gaseous InMe2(O2CH)⁺, doublet, cation of: (formato)dimethylindium by ωB97X-D3(BJ) → zero-point energy 2.548 eV
gaseous InH2(OH2)⁺, singlet, cation of: aquadihydridoindium by ωB97X-D3(BJ) → zero-point energy 1.023 eV, lowest harmonic vibrational frequency 293 cm^-1, ω_max (harmonic) 3878 cm^-1
gaseous Ir(MeCp)(cod)⁻, doublet, anion of: (1,5-cyclooctadiene)(methylcyclopentadienyl)iridium by ωB97X-D3(BJ) (remark: the ion is at best metastable) → zero-point energy 7.936 eV
gaseous SiH2I⁺, singlet, cation of: iodosilyl radical by ωB97X-D3(BJ) → zero-point energy 0.455 eV
gaseous AlCl2(OPh), name: dichloro(phenoxo)aluminium by ωB97X-D3(BJ) → zero-point energy 2.710 eV
gaseous MoOCl(OEt)⁻, doublet, anion of: chloro(ethoxo)oxomolybdenum by ωB97X-D3(BJ) → zero-point energy 2.002 eV
gaseous FeO, name: iron monoxide by ωB97X-D3(BJ) → zero-point energy 0.059 eV, harmonic vibrational wavenumber 946 cm^-1
gaseous BF3(OH2)⁺, doublet, in loosely held pieces, cation of: aquatrifluoroboron by ωB97X-D3(BJ) → zero-point energy 0.891 eV, lowest harmonic vibrational frequency 61 cm^-1, ω_max (harmonic) 3506 cm^-1
gaseous HfCl(NMe2)⁺, doublet, cation of: chloro(dimethylamido)hafnium by ωB97X-D3(BJ) → zero-point energy 2.284 eV
gaseous ZrCl3(StBu), name: (tert-butanethiolato)trichlorozirconium by ωB97X-D3(BJ) → zero-point energy 3.500 eV
gaseous SnF2I, name: difluoroiodotin by ωB97X-D3(BJ) → zero-point energy 0.114 eV
gaseous TaOF3⁻, doublet, anion of: trifluorooxotantalum by ωB97X-D3(BJ) → zero-point energy 0.221 eV, lowest harmonic vibrational frequency 144 cm^-1, ω_max (harmonic) 949 cm^-1
gaseous FeBr2, name: iron dibromide by ωB97X-D3(BJ) → zero-point energy 0.047 eV
gaseous Ru(allyl)Cl(CO)⁻, doublet, anion of: (allyl)(carbonyl)chlororuthenium by ωB97X-D3(BJ) → zero-point energy 2.153 eV
gaseous TiCl3Br⁻, doublet, anion of: bromotrichlorotitanium by ωB97X-D3(BJ) → zero-point energy 0.119 eV, lowest harmonic vibrational frequency 40 cm^-1, ω_max (harmonic) 431 cm^-1
gaseous NO3⁻, singlet, anion of: the neutral radical of the nitrato ligand by ωB97X-D3(BJ) → zero-point energy 0.393 eV
gaseous TiCl2(NEt2)⁻, triplet, anion of: dichloro(diethylamido)titanium by ωB97X-D3(BJ) → zero-point energy 3.800 eV
gaseous Ta(NtBu)(NMe2)2, name: (tert-butylimido)bis(dimethylamido)tantalum by ωB97X-D3(BJ) → zero-point energy 7.922 eV
gaseous Mo(iPr)Cl5⁺, doublet, rearranged, cation of: pentachloro(isopropyl)molybdenum by ωB97X-D3(BJ) → zero-point energy 2.794 eV
gaseous ReBr, name: rhenium monobromide by ωB97X-D3(BJ) (remark: a ground state's spin is unsure) → zero-point energy 0.014 eV, harmonic vibrational wavenumber 230 cm^-1
gaseous SbMe⁺, doublet, cation of: methylantimony by ωB97X-D3(BJ) → zero-point energy 0.929 eV, lowest harmonic vibrational frequency 545 cm^-1, ω_max (harmonic) 3150 cm^-1
gaseous RuO2Cl2, name: dichlorodioxoruthenium by ωB97X-D3(BJ) → zero-point energy 0.254 eV, lowest harmonic vibrational frequency 147 cm^-1, ω_max (harmonic) 1081 cm^-1
gaseous BiOCl, name: chlorooxobismuth by ωB97X-D3(BJ) → zero-point energy 0.085 eV
gaseous Mo(CO)4(PH3), name: tetracarbonyl(phosphine)molybdenum by ωB97X-D3(BJ) → zero-point energy 1.672 eV
gaseous AlCl2(OSiH3)⁻, doublet, anion of: dichloro(siloxo)aluminium by ωB97X-D3(BJ) → zero-point energy 0.882 eV, lowest harmonic vibrational frequency 26 cm^-1, ω_max (harmonic) 2204 cm^-1
gaseous Ta(NH2), name: amidotantalum by ωB97X-D3(BJ) → zero-point energy 0.652 eV
gaseous HfCl4(C2H4)⁻, doublet, anion of: tetrachloro(ethylene)hafnium by ωB97X-D3(BJ) → zero-point energy 1.541 eV
gaseous TiCp2Cl2, name: dichlorobis(cyclopentadienyl)titanium by ωB97X-D3(BJ) → zero-point energy 4.785 eV
gaseous InCl2I, name: dichloroiodoindium by ωB97X-D3(BJ) → zero-point energy 0.079 eV
gaseous SnH2(NCMe), name: (acetonitrile)dihydridotin by ωB97X-D3(BJ) → zero-point energy 1.601 eV
gaseous PHMe, name: hydrido(methyl)phosphorus by ωB97X-D3(BJ) → zero-point energy 1.212 eV, lowest harmonic vibrational frequency 241 cm^-1, ω_max (harmonic) 3156 cm^-1
gaseous BCl(OH2)⁺, doublet, cation of: aquachloroboron by ωB97X-D3(BJ) → zero-point energy 0.798 eV, lowest harmonic vibrational frequency 326 cm^-1, ω_max (harmonic) 3721 cm^-1